Computed values

PBEsol run on MoW2Ge3Si3 (No. 42), Ga incorporated on the Si sublattice (next to 1 Ge, 4 Mo, 4 Si and 1 W), 1 out of 12 (remark: doubtful: it relaxed to a cell whose proportions differ from the given one's by over 8%) finished: substitution energy = 0.56 eV